Calculated properties

the gas-phase dissociative ionization e⁻ + RuFCl → RuF + Cl⁺ + 2 e⁻ / B2GP-PLYP-D3(BJ)//ωB97X-D3(BJ) (remark: not checked against measurements) / 0 K thermochemical limit for the reaction: 17.12 eV
the gas-phase dissociative ionization e⁻ + TiClBr2 → TiBr2⁺ + Cl + 2 e⁻ / B2GP-PLYP-D3(BJ)//ωB97X-D3(BJ) (remark: not checked against measurements) / 0 K thermochemical limit for the reaction: 12.40 eV
reaction W(C6H6)(CO)2(g) + e⁻ → W(C6H6)(CO)⁻(g) + CO(g) / ωB97M-V//ωB97X-D3(BJ) (remark: not checked against measurements; a ground state's spin is unsure) / 0 K thermochemical limit for the reaction: 1.42 eV
gas-phase reaction e + GaCl2(OSiH3) → SiH3O⁺ + GaCl2⁻ + e (ion-pair formation, rearranged cation) / CCSD(T)//ωB97X-D3(BJ) (remark: not checked against measurements) / 0 K thermochemical limit for the reaction: 7.63 eV
the gas-phase dissociative electron attachment e⁻ + RhH2F → RhH2 + F⁻ / B2GP-PLYP-D3(BJ)//ωB97X-D3(BJ) (remark: not checked against measurements; a species has a lower, rearranged form) / 0 K thermochemical limit for the reaction: 0.25 eV
gas-phase electron-impact dissociative ionization Ru(allyl) + e⁻ → allyl⁺ + Ru + 2e⁻ / CCSD(T)//ωB97X-D3(BJ) (remark: not checked against measurements; some of this molecule's thresholds have a large triples correction; an atom's spin-orbit lowering may be too small) / 0 K thermochemical limit for the reaction: 10.91 eV
gas-phase dissociative electron attachment e⁻ + Ti(tBu)Cl3 → TiCl3 + tBu⁻ / r2SCAN-D4//ωB97X-D3(BJ) (remark: not checked against measurements) / 0 K thermochemical limit for the reaction: 2.21 eV
gas-phase dissociative electron attachment e⁻ + InHMeCl → InHMe⁻ + Cl / PBE0-D3(BJ)//ωB97X-D3(BJ) (remark: not checked against measurements) / 0 K thermochemical limit for the reaction: 3.02 eV